First-principles data

With rigid-ion Morse (force field), we obtain for rutile tin dioxide an energy per atom referenced to the Fddd structure of -533.4 meV/atom.
With MACE-MPA-0 (machine-learned potential), we obtain for silica (I4₁/amd, #141) an energy per atom referenced to the Fddd structure of 248.9 meV/atom.